First-principles data

HfSn2S5Se, two-dimensional (2D) nanosheet by DFT-PBE => VBM depth below vacuum 6.10 eV
SnCdSe2, two-dimensional (2D) nanosheet by DFT-PBEsol (remark: doubtful) => VBM depth below vacuum 5.45 eV